[LDA] Pb3MgS4 (C2/m), antimony-for-magnesium substitution (Sb_Mg), 1 of 6 replaced (remark: doubtful: it includes the strain energy of another functional's geometry): substitution energy E_sub = 2.87 eV
[r²SCAN+SOC] AlZr3N2 (P6_3/mmc), hafnium-for-zirconium substitution (Hf_Zr) (6-fold site), 1 of 24 replaced (remark: doubtful: it includes the strain energy of another functional's geometry): substitution energy E_sub = 0.03 eV